Computed values

BEEF-vdW gives Pt5CuP (space group P4/mmm) (-1.2% uniaxial strain along [100]) a volume of 15 Å³/atom.
AM05 gives HfSi₅N₈ (space group F4̄3m, cubic) an energy of formation of -1.0 eV/atom.
SevenNet-l3i5 (machine-learned potential) predicts that SrPd2GeP (space group I4mm) has an elastic constant C44 of 35.36 GPa, a Poisson's ratio (Hill average) of 0.341, a longitudinal speed of sound in a polycrystal of 4.165 km/s, a transverse speed of sound in a polycrystal of 2.046 km/s and an elastic Debye temperature of 255.6 K.
DFT-r2SCAN gives Cu₂ZnI₄ (space group Fmm2, orthorhombic) a volume of 31 Å³/atom.